First-principles data

1. Fe4Mn (Fmmm): DFT-LDA (remark: doubtful: it includes the strain energy of another functional's geometry) enthalpy of formation 0.04 eV per atom
2. zinc silicon nitride (ZnSiN<sub>2</sub>) (P3m1), under uniaxial strain of +0.5% in the [0001] direction: DFT-LDA computed E<sub>gap</sub> 0.83 eV